fluorinated m-HfO2(-111) (18.3 F/nm²), one impact of a neutral 25 eV Ar atom, incident along the normal, on a line that passes 1.14 Å from F 1.0 Å above the top and 1.30 Å from Hf 0.5 Å below the top, slab at 0 K / r²SCAN+rVV10 on r²SCAN geometries (remark: not checked against measurements; one trajectory, not a mean; too near zero to tell its sign) / net energy change of the relaxed slab plus any departed species at rest, relative to the pristine slab and the free projectile: 0.02 eV
Si(100)-2×1 fully covered by Cl-Si-Si-Cl dimers, one impact of a neutral 5 eV Cl atom, incident along the normal, aimed at a point 0.1 Å from the highest Si atom, on a line that passes 0.75 Å from Cl 1.9 Å above the top and 0.10 Å from Si at the top, slab at 0 K / PBEsol on r²SCAN geometries (remark: not checked against measurements; one trajectory, not a mean) / lasting energy change (of the relaxed slab holding the Cl and whatever left it, at rest, over the untouched slab and the free projectile): -1.68 eV
clean Cu(111) surface, one impact of a neutral 75 eV Ar atom, incident perpendicular to a 0 K slab, targeted 0.1 Å from the uppermost Cu atom, undeflected path passing 0.10 Å from a top Cu atom and 1.36 Å from one 2.1 Å below the top / RPBE on r²SCAN geometries (remark: not checked against measurements; the pseudopotentials make the closest collision's repulsion too high; a longer run might end differently; one trajectory, not a mean) / net energy change of the relaxed slab plus any departed species at rest, relative to the pristine slab and the free projectile: 1.10 eV
bare p(2×2)-reconstructed Si0.5Ge0.5(100) surface with buckled dimers, one impact of a neutral 25 eV Ar atom, incident along the normal, aimed at a point 0.1 Å from the highest atom, which is Ge, on a line that passes 0.09 Å from Ge at the top and 1.84 Å from Ge 1.7 Å below the top, slab at 0 K / PBEsol on r²SCAN geometries (remark: not checked against measurements; a longer run might end differently; one trajectory, not a mean) / net energy change of the relaxed slab plus any departed species at rest, relative to the pristine slab and the free projectile: 2.55 eV
clean W(100) surface, one impact of a neutral 15 eV He atom, incident along the normal, on a line that passes 1.45 Å from W at the top and 1.35 Å from W 1.5 Å below the top, slab at 0 K / PBEsol on r²SCAN geometries (remark: not checked against measurements; one trajectory, not a mean) / lasting energy change (of the relaxed slab holding the He and whatever left it, at rest, over the untouched slab and the free projectile): 5.78 eV
rearranged a-Si3N4 slab with NH2 and NH species, one impact of a neutral 25 eV Ar atom, incident along the normal, aimed at a point 0.1 Å from the highest Si atom, on a line that passes 0.60 Å from H 0.7 Å above the top and 0.66 Å from N at the top, slab at 0 K / r²SCAN (remark: not checked against measurements; a longer run might end differently; one trajectory, not a mean; a learned potential made the glass) / net energy change of the relaxed slab plus any departed species at rest, relative to the pristine slab and the free projectile: 3.47 eV
rearranged form of amorphous SiO2 with F, one impact of a neutral 35 eV Ar atom, incident along the normal, on a line that passes 0.56 Å from F 1.4 Å below the top and 0.92 Å from Si 2.3 Å below the top, slab at 0 K / r²SCAN+rVV10 on r²SCAN geometries (remark: not checked against measurements; one trajectory, not a mean; a learned potential made the glass) / net energy change of the relaxed slab plus any departed species at rest, relative to the pristine slab and the free projectile: 10.49 eV